First-principles data

Crystal & System & Method & Remark & Activation energy for reaction out of the adsorbed state from the Arrhenius equation at 250 °C [eV] & Common logarithm of the forward reaction rate coefficient (per second, from the adsorbed state) at 250 °C & log10 of the back-reaction rate constant in s⁻¹ at 250 °C & log10 of the reaction probability at 250 °C \\
\hline
methylated a-SiO$_2$ representing SiOCH, with surface densities of 2.8 nm⁻² for Si-CH$_3$ and 1.4 nm⁻² for OH & reaction O-H* + SiMe3(NMe2) → O-SiMe3* + HNMe2 (SiMe3(NMe2) = (dimethylamino)trimethylsilane), 1.45 nm² surface unit cell, gas-phase pressure of 10 Pa & transition-state theory on ωB97M-V//r2SCAN+rVV10 & r2SCAN+rVV10 missed its lab check on sticking probabilities; one patch of a glass that a learned potential made; the slab may have a lower form & 0.56 & 6.5 & -0.6 & -4.7 \\